r2SCAN+rVV10 gives the reaction Hf(MeCp)2Me2 → C14H19Hf* + H* (by C-H scission, on the surface's metal atoms; Hf(MeCp)2Me2 = dimethylbis(methylcyclopentadienyl)hafnium) on bare TiN(100) (1.78 nm² cell) a Bader atomic charge of the C atom taking part in the reaction, at the transition state of -0.40 e and a Bader atomic charge of the H atom taking part in the reaction, at the transition state of -0.26 e.

ωB97M-V//r2SCAN+rVV10 predicts that the reaction F* + MoO2Cl2 → MoO2FCl2* (bound by one of its O in the place of that F) on non-crystalline HfO₂ with an areal fluorine density of 6.7 atoms nm⁻² (1.19 nm² supercell) (remark: r2SCAN+rVV10 missed its lab check on barriers; a lower path may exist; includes a rearrangement of the surface; one patch of a glass that a learned potential made; the slab has a lower form) has an activation energy E_a referenced to the adsorbed state of 1.14 eV.

transition-state theory on r2SCAN+rVV10 predicts that the reaction HfCl4 → HfCl3* + Cl* at a full inhibitor layer of (3-aminopropyl)triethoxysilane (bound by APTES → SiC7H18NO2* + C2H5O*; 1.3 per nm²) on bare W(110) (1.48 nm² cell, gas at 10 Pa) (remark: not checked against measurements; from a constrained structure, not a true saddle; the inhibitors move aside, over an unknown barrier; the reference layer relaxed to a lower form; the top may be a constrained point on the way into the layer; with estimated vibrations) has an Arrhenius activation energy of the reaction from the adsorbed state at 250 °C of 0.35 eV, a log10 of the attempt frequency for reaction from the adsorbed state in s⁻¹ at 250 °C of 11.6, a log10[k(250 °C)/s⁻¹] for the adsorbed precursor state reacting of 8.2, a log k_b (base 10, backward reaction, s⁻¹) at 250 °C of -1.4 and a log10 of the forward rate per site in s⁻¹ at 250 °C, ignoring the reverse reaction of -0.4.

transition-state theory on r2SCAN+rVV10 predicts that the reaction [C5H4N]* + HfCp2Me2 → Me* + [C5H4N]Hf(C5H5)2Me* (HfCp2Me2 = bis(cyclopentadienyl)dimethylhafnium) at a full inhibitor layer of pyridine (bound by pyridine → C5H4N* + ½ H2; 4.7 per nm²), less one molecule per cell, on clean (111) surface of copper (cell footprint 1.48 nm², gas pressure set to 10 Pa) (remark: not checked against measurements; an unconfirmed saddle; with estimated vibrations) has a log10 of the attempt frequency for reaction from the adsorbed state in s⁻¹ at 250 °C of 12.0 and a log10[k(250 °C)/s⁻¹] for the adsorbed precursor state reacting of -12.5.

transition-state theory on rev-vdW-DF2//r2SCAN+rVV10 gives the reaction Ru(EtCp)2 → C14H17Ru* + H* (by C-H scission; Ru(EtCp)2 = bis(ethylcyclopentadienyl)ruthenium) at a full inhibitor layer of 1-hexene (bound by BuCHCH2 → C6H11* + ½ H2; 4.4 per nm²) on clean (0001) surface of ruthenium (cell footprint 1.57 nm², gas pressure set to 10 Pa) (remark: not checked against measurements; with estimated vibrations) an Arrhenius activation energy of the reaction from the adsorbed state at 250 °C of 1.88 eV, a log10[k(250 °C)/s⁻¹] for the adsorbed precursor state reacting of -5.2, a log k_b (base 10, backward reaction, s⁻¹) at 250 °C of 7.3 and a log10 γ (γ = reaction probability per collision) at 250 °C of -18.9.

transition-state theory on r2SCAN+rVV10 gives the reaction N-H* + Mo(PhEt)2 → N-Mo(PhEt)(PhEt·H)* (Mo(PhEt)2 = bis(ethylbenzene)molybdenum) on non-crystalline Si₃N₄ with areal densities of 4.3 F and 4.3 NH per square nanometre (cell footprint 1.16 nm², gas pressure set to 10 Pa) (remark: this method missed its lab check on sticking probabilities; a lower path may exist; a structure isn't fully relaxed; crowded by its periodic images; its edge-sharing tetrahedra may be unusually reactive; one patch of a glass that a learned potential made; the product can fall back, so it assumes a further step that takes 1 s; the slab has a lower form; with estimated vibrations) a log10 of the net rate per site in s⁻¹ at 150 °C, ignoring competing reactions of -19.0, a log10 of the net rate per site in s⁻¹ at 250 °C, ignoring competing reactions of -18.5, a log10 of the net rate per site in s⁻¹ at 350 °C, ignoring competing reactions of -18.0 and a log10 of the net rate per site in s⁻¹ at 450 °C, ignoring competing reactions of -17.7.

r2SCAN+rVV10 predicts that the reaction O-H* + HfCl4 → O-HfCl3* + HCl at a full inhibitor layer of (dimethylamino)trimethylsilane (bound by SiMe3(NMe2) → SiC3H9* + C2H6N*; 0.7 per nm²) on dried non-crystalline SiO₂ featuring exposed, strained Si sites and free OH groups at an areal density of 1.4 nm⁻² (1.45 nm² supercell) (remark: one patch of a glass that a learned potential made; the slab has a lower form) has a Bader atomic charge of the O atom taking part in the reaction, at the transition state of -1.48 e, a Bader atomic charge of the H atom taking part in the reaction, at the transition state of 0.49 e, a Bader atomic charge of the Hf atom taking part in the reaction, at the transition state of 2.48 e and a Bader atomic charge of the Cl atom taking part in the reaction, at the transition state of -0.51 e.

optB88-vdW//r2SCAN+rVV10 predicts that the reaction Ge-H* + SiCl4 → Ge-SiCl3* + HCl on H-terminated Si₀.₅Ge₀.₅(100)-(2×1) (one H per dimer atom) (1.22 nm² supercell) (remark: not checked against measurements; one random arrangement of the alloy; other bonds change too) has a reaction energy to the adsorbed products, relative to the separated reactants of -0.07 eV, a ΔE_rxn (separated reactants → separated products) of 0.14 eV and an energy cost of desorbing the volatile by-product of 0.21 eV.

r2SCAN+rVV10 predicts that the reaction C4H9S* → C4H9* + S* at a full inhibitor layer of butanethiol (bound by BuSH → C4H9S* + ½ H2; 5.9 per nm²) on bare Mo(110) (1.54 nm² cell) (remark: this method missed its lab check on layers' densities and losses; the products may lie far above their lowest places) has a reaction energy excluding product desorption of -0.21 eV.

transition-state theory on HSE06-D3(BJ)//r2SCAN+rVV10 predicts that tricarbonyl(trimethylenemethane)ruthenium adsorbed on Si(100)-(2×1), with one OH and one H on each dimer, and every OH on the same side of the row (1.18 nm² cell, gas at 10 Pa) (remark: not checked against measurements) has a log10 of the equilibrium site occupancy (fraction of sites) by the intact molecule at 250 °C, neglecting reactions of -8.3.